Calculated properties

formula; symmetry; functional; result
PtNiGeO6; P-31c, #163; r2SCAN+U; "C11 351 GPa; C12 151 GPa; C13 105 GPa; C33 175 GPa; C44 74.3 GPa; C15 -11.5 GPa"
GaFeSm3S7; P6_3, #173; r2SCAN; formation energy -1.77 eV per atom
Pd2BaH4; I4_1/a, #88; r2SCAN; cell volume per atom 12.6 Å3/atom
Zn2Ag3La4; P-3m1, #164; r2SCAN; incompressibility 55 GPa
Zn4Ni2Ca3; C2/m, #12; r2SCAN; "intensity reflection coefficient at 450 nm 58 %; intensity reflection coefficient at 550 nm 62 %; intensity reflection coefficient at 633 nm 63 %; intensity reflection coefficient at 650 nm 64 %"
GaCuRhHf; F-43m, #216; r2SCAN; total DOS at the Fermi energy calculated with SOC 0.54 per eV per atom
SrPd5Si2; Immm; r2SCAN; "per-atom electron population of the occupied Pd(4d) states 9.3; centroid of the occupied Pd 4d PDOS (EF = 0) -3.49 eV; per-atom electron population of the occupied Si(3p) states 2.8; centroid of the occupied Si 3p PDOS (EF = 0) -4.09 eV"
RuMnLaSi2; I-4m2, #119; r2SCAN; "Mn quadrupolar coupling magnitude 12.7 MHz; frequency of the uppermost Mn NQR line 3.82 MHz; Vzz at the Ru nucleus -0.99 ×10²¹ V/m²; Ru-site field-gradient asymmetry parameter 0.00; Ru quadrupolar coupling magnitude 11.0 MHz; frequency of the uppermost Ru NQR line 3.30 MHz"
hematophanite (Fe3Pb4O8Cl); -; r2SCAN+U; "conduction-band effective mass parallel to the ab plane 2.1 m_e; c-axis electron effective mass 4.2 m_e"
RbCsGeOSeS; C2/m, #12; r2SCAN+rVV10; "electron effective mass me* at 4° from a 0.32 m_e; me* at 4° from the ab-plane normal 0.41 m_e; effective electron mass in the b direction 0.67 m_e"
AlNi4La; P-6m2, #187; r2SCAN; "intensity reflection coefficient at 450 nm 50 %; intensity reflection coefficient at 550 nm 58 %; intensity reflection coefficient at 633 nm 61 %; intensity reflection coefficient at 650 nm 61 %"
SrGeRuO6; P-31c, #163; r2SCAN; "conduction-band effective mass parallel to the ab plane 10 m_e; c-axis electron effective mass 33 m_e"